{"compound": "amorphous InGaZnO4 of low density (5.24 g/cm³)", "system": "O atom (neighbours Ga at 1.79 Å (which has 4 O), Ga at 1.79 Å (4 O); 2.98 Å from the defect) at an O vacancy (charge +2; the missing O was bonded to 2 In and 2 Zn; nearest metals Zn at 2.3 Å, Zn at 3.1 Å, In at 3.1 Å and In at 3.2 Å)", "method": "LAK with a full core hole on r2SCAN geometries", "remark": "such values missed their lab check; a learned potential made the glass", "change in oxygen K-edge X-ray absorption onset energy from that of the same atom without the defect [eV]": -0.94, "centre-of-gravity shift of the O K-edge absorption spectrum with respect to the same atom in the defect-free cell [eV]": -0.54}
{"compound": "gas-phase EI fragmentation pathway AlClBr₂ + e⁻ → AlBr₂ + Cl⁺ + 2e⁻", "method": "B2GP-PLYP-D3(BJ)//ωB97X-D3(BJ)", "remark": "not checked against measurements", "thermochemical onset at 0 K [eV]": 17.70}
{"compound": "Ni_2 on α-cristobalite SiO₂(101) with 4.9 F/nm²", "system": "lowest-energy 3D or upright configuration", "method": "r2SCAN+rVV10", "minimum intra-cluster Ni-Ni bond length [Å]": 2.08, "shortest bond length to surface O [Å]": 2.17, "overall charge state of the cluster from Bader charge analysis [e]": 0.11, "m_s of the cluster (Hirshfeld, net) [μB]": 2.1, "cluster/support interaction energy with the isolated cluster kept at its adsorbed geometry (positive for attraction) [eV]": 0.70}
{"compound": "atomic S adsorbed on bare Ru(0001)", "system": "coverage 0.99 per nm²", "method": "vdW-DF2", "shortest S-Ru bond length between adsorbate and surface [Å]": 2.37}
{"compound": "bare TiSi₂(001) in the C54 phase", "system": "reaction Hf(NMe2)4 → C8H23HfN4* + H* (by C-H scission; Hf(NMe2)4 = tetrakis(dimethylamido)hafnium) at a full inhibitor layer of aniline (bound by aniline → C6H6N* + H*; 4.5 per nm²), in-plane cell area 1.57 nm²", "method": "r2SCAN+rVV10", "remark": "the inhibitors move aside, over an unknown barrier; the slab has a lower form", "Bader charge on the reacting Ti atom in the transition state [e]": 1.39, "Bader charge on the reacting Si atom in the transition state [e]": -0.56, "Bader charge on the reacting C atom in the transition state [e]": 0.68, "Bader charge on the reacting H atom in the transition state [e]": -0.37}
{"compound": "clean alpha-Al₂O₃ (0001)", "system": "ordered monolayer of the carboxylic acid C5H10O2 (R-COOH → RCOO* + H*, R = butyl, H* on a surface anion), Γ = 2.56 molecules nm⁻², 1/cell", "method": "rev-vdW-DF2", "remark": "this kind of calculation missed its lab check; such changes were mostly too negative", "Φ_coated − Φ_uncoated (step in E_vac at zero band bending) [eV]": -0.99}
{"compound": "polar orthorhombic (Pca21) ZrO2 with In on 6.25% of the cation sites and Nb on 6.25% of the cation sites", "system": "stress-free, one quasi-random Zr28In2Nb2O64 cell", "method": "r2SCAN+rVV10", "mean strain-clamped static permittivity, electronic plus ionic": 25.6, "low-frequency dielectric constant along [100], the long axis, at constant strain": 21.8, "strain-clamped static dielectric constant ε_bb": 27.5, "ε_33^S (static, polar axis c)": 27.5}
{"compound": "parallel heterobilayer of PtS₂ on GaS with AbbA BcA stacking", "system": "sites labeled bottom to top, uppercase for anions and lowercase for cations, strained to the same lattice parameter", "method": "r2SCAN+rVV10", "remark": "not checked against measurements", "vertical separation between the closest atomic planes of neighboring layers [Å]": 3.060, "out-of-plane potential difference (top minus bottom, in vacuum) [mV]": -195.7, "in-plane rigid-layer mode frequency [cm^-1]": 17.7, "ω_LBM (rigid layers) [cm^-1]": 28.9, "Δn_e transferred from the lower to the upper layer [×10¹² cm⁻²]": 5.87}
{"compound": "S substituting for Ni at the coincidence interface of Si-terminated NiSi2(111) with Ti-terminated TiN(111)", "system": "one solute atom per 0.88 nm², matched at 7:12 surface cells, rotated by 10.9°, TiN strained by -2.8% and -2.8%", "method": "PBEsol", "remark": "the same calculation in r2SCAN missed its lab check; an idealized interface, with no sites tried inside the TiN; the conductor would break within itself first", "Rice-Wang strengthening energy per solute atom (positive = strengthening, negative = embrittling), solute remaining on the NiSi₂ surface [eV]": -0.75}
{"compound": "carbon", "space_group": "#194", "system": "graphite-type structure, uniaxial tension along [101̄0], all other stress components relaxed", "method": "r2SCAN+rVV10", "true stress at 1% tensile strain [GPa]": 10.5, "true stress at 2.5% tensile strain [GPa]": 25.4, "true stress at 5% tensile strain [GPa]": 47.7, "true stress at 7.5% tensile strain [GPa]": 66.7, "true stress at 10% tensile strain [GPa]": 82.1, "true stress at 12.5% tensile strain [GPa]": 93.9}
{"compound": "4H-silicon carbide", "system": "point defect Pb(C), 2b site, CN = 4 (Si), d_avg = 1.88 Å", "method": "HSE06", "PL FWHM (300 K, electron capture, initial charge +1) [eV]": 0.45}
{"compound": "gas-phase proton-transfer reaction MoOCl₄ + CH₃OH → MoO(CH₃O)Cl₃ + HCl", "method": "transition-state theory with Eckart tunneling on ωB97M-V//ωB97X-D3(BJ)", "remark": "this method missed its lab check on rates", "log₁₀[k_∞(100 °C)/(cm³ molec⁻¹ s⁻¹)]": -14.9, "log₁₀[k_∞(200 °C)/(cm³ molec⁻¹ s⁻¹)]": -14.8, "log₁₀[k_∞(300 °C)/(cm³ molec⁻¹ s⁻¹)]": -14.6, "log₁₀[k_∞(400 °C)/(cm³ molec⁻¹ s⁻¹)]": -14.5}
{"compound": "gadolinium-doped wurtzite GaN (8.33% of cation sites)", "system": "(0001) film, +3% epitaxial strain, one Ga₄₄Gd₄N₄₈ SQS supercell", "method": "LDA", "remark": "not checked against measurements", "square of the thickness-mode electromechanical coupling factor k_t [%]": 6.7}
{"compound": "fluorinated monoclinic HfO₂(1̄11) with a surface F density of 18.3 × 10¹⁴ cm⁻²", "system": "surface Hf atom (bonded to 4 F and 4 O; 2.2 Å below the adsorbate-free surface's top heavy atom) beside intact adsorbed HCOOH, areal coverage of 0.76 per square nanometer", "method": "r2SCAN ΔSCF on r2SCAN+rVV10 geometries", "remark": "its lab check passed, but had no case like this; the surface is metastable, as it has a lower form; its calibration, in a metal, may not carry over; a bond of the surface opens; less sure for a transition metal in a compound", "binding energy E_b of the hafnium 4f7/2 level with respect to the vacuum level of the surface without adsorbates (calibrated to one measured line) [eV]": 24.76}
{"compound": "cleavage of the SiFClI–I bond in gas-phase SiFClI₂", "method": "r2SCAN-D4//ωB97X-D3(BJ)", "remark": "not checked against measurements", "0 K bond dissociation energy [eV]": 2.97}
{"compound": "neutral C atom interacting with a neutral Os atom in vacuum", "system": "CM-frame energies, classical scattering off the repulsive wall of the lowest electronic state found", "method": "scalar-relativistic MP2", "remark": "not checked against measurements; less sure, as one determinant describes the pair poorly", "diffusion cross section at 300 eV [Å²]": 1.58, "diffusion cross section at 1000 eV [Å²]": 0.800, "diffusion cross section at 3000 eV [Å²]": 0.376}
{"compound": "monoclinic (P21/c) Hf0.5Zr0.5O2 with P on 12.5% of the cation sites and compensating vacancies on 3.12% of the cation sites", "system": "stress-free, one quasi-random Zr14Hf13P4O64 cell", "method": "HSE06", "remark": "not checked against measurements", "shortest pseudocubic lattice parameter [Å]": 5.099, "b_pc (a_pc ≤ b_pc ≤ c_pc) [Å]": 5.119, "longest pseudocubic lattice parameter [Å]": 5.330}
{"compound": "amorphous In-Ga-Zn oxide (In:Ga:Zn = 1:4:1)", "system": "O atom (bonded to 2 Ga and 1 Zn; 3.34 Å from the defect) at interstitial H (charge +1; as a hydroxyl; nearest metals Ga at 2.5 Å, Zn at 2.5 Å, In at 3.0 Å, Ga at 3.4 Å and In at 3.4 Å)", "method": "r²SCAN", "remark": "not checked against measurements; a learned potential made the glass; without the cell's charged background, about 0.2 eV higher per unit of positive charge; with the core hole its sign may differ", "ΔE_B(O 1s, initial state) with respect to the pristine-film O average [eV]": -0.30, "initial-state oxygen 1s core-electron binding energy minus that of the same atom without the defect [eV]": 0.11}
{"compound": "surface reaction SiCl₂N(CH₃)₂_ads → N(CH₃)₂_ads + SiCl₂_ads on CoSi₂(111), Si termination", "method": "optB88-vdW//rev-vdW-DF2", "remark": "the same calculation in rev-vdW-DF2 missed its lab check", "intrinsic activation energy of the surface step, from the adsorbed reactant [eV]": 0.75}
{"compound": "gas-phase dissociation BMe(NEt2)⁻ → BMe + NEt2⁻", "method": "ωB97M-V//ωB97X-D3(BJ)", "remark": "not checked against measurements; more diffuse functions might bind the anion more; the ion is at best metastable", "E_diss at 0 K [eV]": 3.26}
{"compound": "a regular In-O bond near the interface of amorphous Al2O3 on bixbyite In2O3(001)", "system": "0.6 Å into the bixbyite In2O3 from interface 2, total charge 0, reaction: In-O + H2 → In-H + H-O", "method": "RPBE", "remark": "one path at one site in one model; the end is hardly a minimum; not checked against measurements", "reverse reaction barrier [eV]": 0.00, "reaction energy ΔE_r (E_FS − E_IS) [eV]": 1.42}
{"compound": "the reaction CH2CCCHCHCHCC* → CH2CCCHCHCH* + C2* on Al/Ir-terminated IrAl(110)", "method": "RPBE//rev-vdW-DF2", "intrinsic activation energy of the surface step, from the adsorbed reactant [eV]": 1.28}
{"compound": "H2O adsorbed on Mo(110) precovered with 15.2 O per nm²", "system": "1.12 nm² cell", "method": "rev-vdW-DF2", "remark": "this method missed its lab check on clean surfaces; the surface itself rearranges", "chemisorption or physisorption energy (negative if bound) [eV]": -0.90, "change in adsorption energy relative to the clean surface (positive = weaker binding) [eV]": -0.22}
{"compound": "Cu₂O(100) with bridging OH at an areal density of 5.6/nm², standing in for copper's native oxide", "system": "reaction O-H* + MoCl5 → O-MoCl4* + HCl at a full inhibitor layer of aniline (bound by aniline + OH* → C6H6N* + H2O; 4.2 per nm²), less one molecule per cell,, in-plane cell area 1.43 nm², pressure of the gas 10 Pa", "method": "transition-state theory on r2SCAN+rVV10", "remark": "not checked against measurements; an unconfirmed saddle; the adsorbed precursor is ionized, so this holds only at about one per cell; with estimated vibrations", "common logarithm of the net per-site reaction rate in s⁻¹ at 250 °C, competition from other reactions ignored": 1.7, "common logarithm of the net per-site reaction rate in s⁻¹ at 400 °C, competition from other reactions ignored": 3.7, "common logarithm of the net per-site reaction rate in s⁻¹ at 550 °C, competition from other reactions ignored": 3.9}
{"compound": "the gas-phase reaction CH2CO → CH2 + CO", "method": "a collision-limit estimate on CCSD(T)//PBE0-D3(BJ) with Lindemann falloff", "remark": "not checked against measurements; the products need a change of spin", "log10 of the upper-bound first-order rate constant (s⁻¹) at 300 °C under 100 Pa of N₂": -15.6}
{"compound": "polar orthorhombic (Pca21) ZrO2 with Sn on 6.25% of the cation sites and uncompensated vacancies on 1.56% of the O sites", "system": "stress-free, one quasi-random Zr30Sn2O63 cell, single domain, axis 1 the long one and 3 along the polarization as counted from fluorite", "method": "PBEsol", "remark": "not checked against measurements", "stiffness tensor element c44 [GPa]": 77, "stiffness tensor element c55 [GPa]": 75, "stiffness tensor element c66 [GPa]": 108}
{"compound": "conversion of adsorbed Ni(tmeda)Cl₂ and adsorbed AlI₃ to adsorbed Ni(tmeda)Cl and adsorbed AlClI₃ on the Al/Ni termination of NiAl(110)", "system": "tmeda: tetramethylethylenediamine", "method": "harmonic transition-state theory on RPBE//rev-vdW-DF2", "remark": "an adsorbate has partly split; the saddle is mainly another motion than the bond's breaking; further bonds break past the saddle", "log10 of the backward rate constant in site⁻¹ s⁻¹ at 300 °C and unit coverages": 1.8}
{"compound": "Ge-monolayer-covered Si(001)-(2×1), H-terminated except at the reaction site", "system": "reaction Cl* + H* → HCl(g) (recombinative desorption) at neighbouring atoms of two dimers in one row (Ge-Cl and Ge-H), in-plane supercell area 2.36 nm²", "method": "RPBE//r2SCAN+rVV10", "remark": "not checked against measurements", "net reaction energy to the desorbed, separated products [eV]": 1.92}
{"compound": "wurtzite GaN with Sc on 41.7% of the cation sites", "system": "(0001) film at -2% biaxial strain, one quasi-random Ga28Sc20N48 cell", "method": "r2SCAN+rVV10", "remark": "the same calculation in HSE06 missed its lab check", "calculated energy gap (counting any defect levels) [eV]": 3.2}
{"compound": "CF₂ adsorbed on the clean Cu(111) surface", "system": "molecularly adsorbed at 1.14 per nm²", "method": "rev-vdW-DF2", "shortest C-Cu bond length between adsorbate and surface [Å]": 2.01}
{"compound": "TiN", "space_group": "Fm-3m", "system": "under a constant hydrostatic pressure of 8 GPa, in tension along [100], other stresses relaxed, stress and strain counted from the hydrostatic state", "method": "r²SCAN", "remark": "past the first instability in r2SCAN", "transverse strain along [010] at 10% tensile strain [%]": -1.4, "transverse strain along [010] at 12.5% tensile strain [%]": -1.8, "transverse strain along [010] at 15% tensile strain [%]": -2.1, "transverse strain along [010] at 17.5% tensile strain [%]": -2.4, "transverse strain along [010] at 20% tensile strain [%]": -2.7}
{"compound": "HfN", "space_group": "Fm-3m", "system": "Li migration by the vacancy mechanism, on Hf's site, paired with a vacancy of Hf", "method": "RPBE on r2SCAN geometries", "remark": "not checked against measurements; activation energies built on it missed their lab check", "migration energy for three-dimensional diffusion [eV]": 3.39, "highest saddle-point energy for solute jumps, relative to the most stable solute–vacancy pair [eV]": 1.30}